First-principles data

Within DFT-PBEsol, Cu2CoIrS4 (Pm) is found to have an E<sub>f</sub> of -0.33 eV per atom. Within DFT-HSE06, intermetallic CuAu<sub>2</sub>Zn (P4/mmm) is found to have an E<sub>f</sub> of -0.19 eV per atom. Within optPBE-vdW, MnGa2 (P6/mmm) is found to have an E<sub>f</sub> of 0.16 eV per atom. Within r2SCAN+rVV10, ReMo<sub>2</sub>SSe<sub>5</sub> (Cm) is found to have an E<sub>f</sub> of -0.60 eV per atom. Bi<sub>3</sub>SbTe<sub>4</sub>S<sub>2</sub> (Pm) was studied in DFT (LDA), where its E<sub>f</sub> equals -0.29 eV per atom. Within MS0, intermetallic Nb<sub>3</sub>IrRu<sub>2</sub> (P4/mmm) is found to have an E<sub>f</sub> of -0.33 eV per atom. RbKAuSb (Ama2) was studied in MACE-MPA-0 (machine-learned potential), where its E<sub>f</sub> equals -0.51 eV per atom. intermetallic Sr<sub>2</sub>AgMg (P4/mmm) was studied in MACE-MPA-0 (machine-learned potential), where its E<sub>f</sub> equals -0.16 eV per atom. Within DFT-HSE06, CdMg<sub>5</sub>Te<sub>2</sub>SSe<sub>3</sub> (Pmm2) is found to have an E<sub>f</sub> of -1.12 eV per atom. Within rVV10, TlAuI<sub>3</sub>Br (Cc) is found to have an E<sub>f</sub> of -0.60 eV per atom. Pb<sub>5</sub>Sb<sub>2</sub>OTe (P4/mmm) was studied in SevenNet-0 (machine-learned potential), where its E<sub>f</sub> equals -0.19 eV per atom. Within r2SCAN-L, intermetallic LaAuZn<sub>2</sub>Ga (Imm2) (remark: doubtful: it includes the strain energy of another functional's geometry) is found to have an E<sub>f</sub> of -0.53 eV per atom. Within DFT-PBEsol, SnPbCl4 (P-1) is found to have an E<sub>f</sub> of -1.13 eV per atom. Within SevenNet-l3i5+D3(BJ) (machine-learned potential), TiP2O6F2 (P-3m1) is found to have an E<sub>f</sub> of -2.60 eV per atom. Within DFT-PBEsol, AlIn<sub>2</sub>P<sub>2</sub>Sb (Cm) is found to have an E<sub>f</sub> of -0.22 eV per atom. TiMo2Nb3C3 (R3) was studied in DFT-HSE06, where its E<sub>f</sub> equals -0.53 eV per atom. Within SevenNet-0 (machine-learned potential), B<sub>3</sub>GaP<sub>4</sub> (P3m1) is found to have an E<sub>f</sub> of -0.27 eV per atom. the gold copper chloride AuCuCl<sub>6</sub> (R-3) was studied in PET-MAD-S 1.6 (machine-learned potential), where its E<sub>f</sub> equals -0.38 eV per atom. the barium lead fluoride BaPb<sub>2</sub>F<sub>6</sub> (Immm) was studied in DFT-PBEsol, where its E<sub>f</sub> equals -2.86 eV per atom. Within BEEF-vdW, La3Al (I4/mmm) is found to have an E<sub>f</sub> of -0.17 eV per atom. Within DFT-r2SCAN, Mg2CdHgTe4 (P3m1) is found to have an E<sub>f</sub> of -0.71 eV per atom. Within DFT-HSE06, intermetallic Ru<sub>3</sub>Ir (Pmm2) (remark: doubtful: it includes the strain energy of another functional's geometry) is found to have an E<sub>f</sub> of -0.03 eV per atom. ZnAgAu<sub>2</sub>Sc<sub>2</sub>Mg<sub>2</sub> (P-4m2) was studied in PET-MAD-S 1.6 (machine-learned potential), where its E<sub>f</sub> equals -0.55 eV per atom. Within rMS-RPBEl, intermetallic V<sub>10</sub>CuAg (C2/m) (remark: doubtful: it includes the strain energy of another functional's geometry) is found to have an E<sub>f</sub> of 0.09 eV per atom.